Task: estimate the r²SCAN+rVV10 result for TlAcI4 [C2/m].
Answer: energy of formation -1.38 eV/atom